1. NaLiZn4In2Te8 [P-4]: HSE06, with r2SCAN's spin-orbit correction computed band gap in the photodiode 1.40 eV
2. ordered Sn0.25Ge0.25Si0.5 [I-42d, #122], (105) slab: r²SCAN (remark: may be polar) surface energy 1.20 J/m²
3. MoRuB4 [P-6m2, #187], (10-10) slab: r²SCAN surface energy 2.61 J/m²
4. WTc3 [P63/mmc]: r²SCAN volume 14.7 Å³ per atom
5. Bi2Sb2Te [R-3m, #166]: r2SCAN+rVV10 net moment 0.00 μB per atom
6. Ti3BeB5 [Amm2]: r²SCAN shear modulus 239 GPa, Young's modulus 534 GPa
7. CaN4 [Pnma, #62]: r²SCAN net moment 0.00 μB per atom
8. Zn3H2Cl4 [Fdd2, #43]: HSE06 computed least direct gap 5.83 eV, density 2.63 g/cm³, energy above competing phases 32 meV/atom
9. LaTe [P-6m2], wavelength: 633, thickness: 10: GGA-PBEsol least plasma energy over polarisations 2.76 eV, ratio of the second-greatest to the greatest of the three principal plasma energies 0.92, width of the clear window above the lowest plasmon 0.00 eV, reflectance at 633 nm 19 %, plasmonic quality −ε1/ε2 at 633 nm 0.00, lightness L* 57
10. Rb2GaAlSn4 [P2_1, #4]: phonons at Γ and the response to a field (r2SCAN) static permittivity, as AMSET was given it 21.8, polar phonon's effective energy 6 meV
11. K5Na2LiSi8 [P2_12_12_1, #19]: r²SCAN density 1.73 g/cm³, energy above competing phases 5 meV/atom, cohesive energy 2.98 eV/atom
12. LuBi3O6 [P21/c], (101) surface: r²SCAN ionization potential 4.65 eV
13. CuInP4 [F222]: HSE06 with spin-orbit coupling computed band gap 1.02 eV
14. NaLaFe6Pd2Sb24 [R-3, #148]: GGA-PBEsol shear modulus 60 GPa, Young's modulus 150 GPa
15. Sr8Ag3Ga7Ge36 [R3, #146], temperature: 300: Boltzmann equation in PET-MAD, on a structure that the potential relaxed and DFT didn't mean lattice thermal conductivity at 300 K by the Boltzmann equation in a learned potential 0.38 W/(m K), lattice thermal conductivity in its best direction at 300 K by the Boltzmann equation in a learned potential 0.39 W/(m K), lattice thermal conductivity in its worst direction at 300 K by the Boltzmann equation in a learned potential 0.38 W/(m K), ratio of the best direction's lattice thermal conductivity to the worst's at 300 K by the Boltzmann equation in a learned potential 1.01, mean lattice thermal conductivity with one isotope of each element at 300 K by the Boltzmann equation in a learned potential 0.39 W/(m K), mean width of the phonons, as a share of their frequency, at 300 K by the Boltzmann equation in a learned potential 5.27 %
16. CuPtO2 [Pmna, #53], temperature: 300: Boltzmann equation in PET-OMat, on a structure that the potential relaxed and DFT didn't (remark: without scattering by spins) lattice thermal conductivity along b at 300 K by the Boltzmann equation in a learned potential 18.78 W/(m K), lattice thermal conductivity along c at 300 K by the Boltzmann equation in a learned potential 27.43 W/(m K)